Q: What does harmonic transition-state theory on optB88-vdW//rev-vdW-DF2 give for SiH₄(ads) → SiH₃(ads) + H(ads) on Mo(110) at a (CH₃)₃CN precoverage of 2.9 nm⁻² (periodic surface cell of 1.75 square nanometres) (remark: the same calculation in rev-vdW-DF2 missed its lab check on clean surfaces' barriers)?
A: The log10 of the probability of reaction per impinging gas molecule at 300 °C, provided the layer does not block it is 0.0.